Computed values

crystal & space group & system & functional & remark & result \\
\hline
interstitial B at the (211) twin boundary in C11b MoSi2 & - & one solute atom per 0.85 nm² & r²SCAN & not checked against measurements & Rice-Wang change in the work of separation per solute atom (negative if embrittling) (solute at its most stable site on either fracture surface) -1.16 eV; change in the work of separation per area (solute at its most stable site on either fracture surface) -0.22 J/m²; free-surface segregation energy from an interstitial site in bulk MoSi2 (negative if bound) (solute at its most stable site on either fracture surface) -2.38 eV \\
initially bare Cu(110), after adsorbing 5.6 N per nm² & - & reaction N(g) → N(surface), 0.72 nm² cell & r2SCAN+rVV10 & this method missed its lab check; a rebuilt layer, which a real surface needn't reach & mean reaction energy (from zero up to this coverage) -4.40 eV \\
amorphous In-Ga-Zn oxide (In:Ga:Zn = 3:1:2) & - & O atom (bonded to 1 In and 2 Ga; 2.75 Å from the defect) at an O vacancy holding one H (charge -1; as H on metal; the missing O was bonded to 1 In, 1 Ga and 2 Zn; nearest metals Zn at 1.9 Å, Ga at 1.9 Å, Zn at 2.4 Å, In at 3.2 Å and Ga at 3.4 Å) & HSE06 on r2SCAN geometries & such values missed their lab check; a learned potential made the glass; it may ionize in a larger cell; metals trap two of the electrons, and in HSE06 such forms are almost never as stable as charge +1 & quadrupole coupling C_Q of ¹⁷O 6.49 MHz \\
gas-phase dissociative ionization e⁻ + GeH3(NMe2) → GeH2(NMe2)⁺ + H + 2 e⁻ & - & - & r2SCAN-D4//ωB97X-D3(BJ) & not checked against measurements & thermochemical threshold energy at 0 K 9.74 eV \\
In-Ga-Zn oxide (amorphous, 1:1:4 metal atomic ratio) & - & O atom (bonded to 1 Ga and 3 Zn; 3.59 Å from the defect) at interstitial H (charge -1; as H on metal; nearest metals Ga at 1.6 Å, In at 2.2 Å, Zn at 2.5 Å, In at 3.4 Å and Ga at 3.5 Å) & LAK on r2SCAN geometries & such values missed their lab check; a learned potential made the glass; usually not the lowest form at this charge; includes a lasting rearrangement of the glass; the sign means little, as η is near 1 & quadrupole coupling C_Q of ¹⁷O 1.42 MHz \\
amorphous InGaZnO4 (cooled at 270 K/ps) & - & Zn atom (bonded to 4 O; 3.08 Å from the defect) at an O vacancy (charge 0; the missing O was bonded to 2 In and 1 Zn; nearest metals Zn at 1.7 Å, In at 1.9 Å, In at 2.4 Å, Zn at 2.9 Å and Zn at 3.1 Å) & HSE06 on r2SCAN geometries & such values missed their lab check; a learned potential made the glass & quadrupole coupling C_Q of ⁶⁷Zn 27.7 MHz \\
gaseous Ga(tBu)3 & - & name: tris(tert-butyl)gallium & binary-encounter-Bethe (BEB) theory on Hartree-Fock orbitals with an ωB97M-V threshold & not checked against measurements & peak total electron-impact ionization cross section 35.4 Å²; electron energy at the peak of the ionization cross section 74 eV \\
reaction N2H4* → 2 NH2* on Ir(111) precovered with 1.2 (MeCp) per nm² & - & 1.61 nm² cell & rev-vdW-DF2 & this method missed its lab check on clean surfaces' barriers; the clean surface's cell may differ in width & energy of the transition state less that on the clean surface, both relative to the gas 0.36 eV \\
L12 LaPd3 & Pm-3m & r2SCAN structure & HSE06 + Boltzmann transport with a constant mean free path & the same calculation in r2SCAN missed its lab check & apparent carrier density from the size of the mean Hall coefficient at 295 K 5.04 ×10²² cm⁻³; Hall mobility at 295 K per nm of mean free path 0.653 cm²/(V s) \\
clean Si(001)-(2×1) apart from the reaction site & - & reaction GeH3* → GeH2* + H* (decomposition of an adsorbed fragment; the group's H moves to a surface Si atom that is three or more bonds from its site, and its Ge atom bonds to a surface Si atom that is two bonds from its site) at the two atoms of one dimer (Si-GeH3 and Si-H), 2.36 nm² cell & HSE06-D3(BJ)//r2SCAN+rVV10 & not checked against measurements & reaction energy (to the product, at the best site found) -0.97 eV \\
SiH2CH3 adsorbed on Ru/Si-terminated CsCl-type RuSi(110) & - & - & RPBE//rev-vdW-DF2 & the same calculation in rev-vdW-DF2 missed its lab check & formation energy (against CH4(g), SiH4(g) and H2(g)) -0.43 eV \\
the reaction Mo(CO)(NO)* → Mo(NO)* + CO* on Mo(111) & - & - & r2SCAN+rVV10//rev-vdW-DF2 & the same calculation in rev-vdW-DF2 missed its lab check & activation barrier from the adsorbed reactant 0.64 eV \\